DFT results

With HSE06 + transition-state theory with a kT/h prefactor, we obtain for a regular Si-Si bond near the interface of SiO2 on Si0.5Ge0.5(001) strained to Si (1.6 Å into the Si0.5Ge0.5 from interface 1, total charge 0, reaction: Si-Si + HF → Si-F + H-Si) (remark: one path at one site in one model; the products have a lower arrangement; not checked against measurements) a zero-point-corrected log10 of the reverse reaction rate in s⁻¹ at 125 °C of -7.6 and a zero-point-corrected log10 of the reverse reaction rate in s⁻¹ at 400 °C of 1.0. With transition-state theory on optB88-vdW//r2SCAN+rVV10, we obtain for MoCl5 adsorbed on a full inhibitor layer of trimethoxy(propyl)silane (bound by Si(nPr)(OMe)3 → SiC5H13O2* + CH2O* + ½ H2; 2.0 per nm²), less one molecule per cell, on bare W(110) (1.48 nm² cell) (remark: not checked against measurements; its electronic state is in doubt; the reference layer relaxed to a lower form; with estimated vibrations) an Arrhenius activation energy Ea,des for desorption of the intact molecule, T = 400 °C of 6.14 eV, a common logarithm of k_des in s⁻¹ for the molecularly adsorbed species leaving intact at 250 °C of -40.5, a common logarithm of k_des in s⁻¹ for the molecularly adsorbed species leaving intact at 400 °C of -27.3 and a common logarithm of k_des in s⁻¹ for the molecularly adsorbed species leaving intact at 550 °C of -18.9. With r2SCAN (VASP), we obtain for Ga_Si at the (111) extrinsic stacking fault in Si (#227) (charge -1) (remark: not checked against measurements) an E_seg at the site nearest the fault plane, negative for binding of -0.009 eV and a minimum segregation energy among sites near the fault, negative if attractive of -0.028 eV. Calculations on the elementary step Mo(CO)2* + * → Mo(CO)* + CO* on Mo(111) with rev-vdW-DF2 (remark: this method puts whole depositions too far uphill) yield a reaction energy relative to isolated adsorbed species, without coadsorbate interactions of 0.11 eV. Calculations on the reaction Hf-O + H2O → Hf-OH + H-O of one molecule with one Hf-O bond in amorphous HfAl2O5 (at one 2 Å bond picked as typical, with the attacked Hf bonded to 7 O, and the leaving O to 1 Al and 2 Hf at angles of 103° and 121° to the bond) with r2SCAN+rVV10 (remark: a learned potential made the glass) yield a zero-point energy correction to the pre-reaction complex energy (relative to the free gas and the empty glass) of 0.13 eV. With r2SCAN+rVV10, we obtain for the reaction [CH3S]* + Ru(tmm)(CO)3 → [CH3S]Ru(tmm)(CO)2* + CO (Ru(tmm)(CO)3 = tricarbonyl(trimethylenemethane)ruthenium) at a full inhibitor layer of methanethiol (bound by MeSH → CH3S* + ½ H2; 6.3 per nm²) on clean Ru(0001) surface (1.57 nm² cell) (remark: not checked against measurements; an unconfirmed saddle) a transition-state level, with the zero of energy at the separated reactants of 1.40 eV and a surface reaction barrier starting from the adsorbed state of 1.96 eV. With HSE06 at r2SCAN's lattice, we obtain for the Al-H pair (Al_Ga–H_i) in wurtzite GaN (charge -1, Cs symmetry, local vibrational mode: the 2nd highest of 6) a vibrational frequency in the harmonic approximation of 1483 cm-1. Calculations on the Mg interstitial (Mg_i) in low quartz (SiO2) (with the pure elements as reservoirs) with rev-vdW-DF2 with HSE06 band edges (remark: a lower state may be missing; an unsure finite-size correction; not checked against measurements) yield a formation energy with the Fermi level at midgap of -0.36 eV and an energetically most favorable charge state, Fermi level halfway between VBM and CBM of 2 e.